First-principles data

Q: What does PET-MAD-S 1.6 (machine-learned potential) give for Ga4PBi3 (space group P-43m, cubic)?
A: The volume is 29 Å³ per atom.

Task: estimate the HSE06 result for LaAu2Hg2 (space group I4/mmm, tetragonal).
Answer: lowest optical phonon at the zone centre (negative if imaginary) 43.69 cm⁻¹

Task: estimate the GLLB-SC result for Na2SrSe2 (space group P-3m1, trigonal) ((11-20) in-plane biaxial strain of -1%).
Answer: hole mass (harmonic mean over directions) 0.893 m_e

Q: What does LC-ωPBE give for RbKNaAs (space group P63mc, hexagonal) (using the RbKNaSb cell parameters)?
A: The calculated smallest direct gap is 4.246 eV.